DFT results

According to HSE06 (relaxed in HSE06), N on O's site in amorphous In-Ga-Zn oxide (In:Ga:Zn = 1:1:2) (at an O site originally bonded to Zn at 1.92 Å, Zn at 1.95 Å, In at 2.11 Å, Fermi level at the conduction band minimum, against ½N2 and ½O2) (remark: a learned potential made the glass; not checked against measurements, and a related check on crystals missed; one site in one model) has a ΔE_f (charge 0) of 4.67 eV and a ΔE_f (charge -1) of 3.89 eV.